First-principles data

We ran DFT (PBE) on As1 Ga4 P3 [P4̄m2] (using the In₄P₃As cell parameters) and found that its lowest optical phonon at the zone centre (negative if imaginary) is 67.39 cm⁻¹.